Calculated properties

1. hexagonal C1 Ca2 P2 Y2 (space group P-6m2): PBE (remark: doubtful: it includes the strain energy of another functional's geometry) ΔH_f -0.7 eV atom⁻¹
2. Ba2ZnBiSb (space group Ima2), +2.4% biaxial strain in the (100) plane: PBE average electron effective mass 0.63 m_0
3. rhombohedral Ag1 Hf2 Ir1 Sn2 (space group R3m), +1.6% uniaxial strain along [1-100]: SCAN calculated lowest direct band-gap energy E_dir 1.376 eV
4. monoclinic La4 O1 S5 (space group Cm), -1.2% biaxial strain in the (001) plane: PBE longest center-to-vertex distance in the S coordination polyhedron 3.426 Å, out-of-plane strain ε_⊥ for the (001) orientation 1.323 %
5. trigonal ordered InSe0.75S0.25 (space group P3m1): SevenNet-l3i5+D3(BJ) (machine-learned potential) isotropic shear modulus μ (Hill approximation) 12.20 GPa, Young's modulus (Voigt–Reuss–Hill average) 32.27 GPa, C11 63.85 GPa, C12 32.52 GPa, C13 13.59 GPa, C33 40.89 GPa
6. trigonal Au3 Cd1 Sn1 (space group P3m1), +1.2% shear strain between [11-20] and [0001]: AM05 electronic density of states near the Fermi level (within about 0.2 eV) 0.288 states/eV per atom
7. monoclinic La1 Na1 Nb1 O6 Sc1 (space group C2/m), +2% uniaxial strain along [100]: PBEsol mean atomic volume 13 Å³ per atom
8. hexagonal Co5 Cu3 (space group P-6m2): EAM (force field) mean atomic volume 11 Å³ per atom
9. tetragonal Na3 O4 V1 (space group I-42m): PBE (remark: without LO-TO splitting) ω_max(Γ) 803 cm^-1
10. tetragonal Ag2 Na1 P1 S4 (space group P-42c): LDA frequency of the highest optical mode at Γ in the computed cell 529.0 cm^-1, energy difference ΔE with respect to the I-42m ordered configuration 56.19 meV/atom
11. cubic As1 Na3 (space group Fm-3m), -1.5% uniaxial strain along [110]: PBE+D3 lowest q = 0 optical phonon frequency ν_opt (minus sign if imaginary) 94.11 cm^-1
12. Al5P4As (space group I-4), -3% biaxial strain in the (001) plane: PET-OMAD-S (machine-learned potential) mean atomic volume 20 Å³ per atom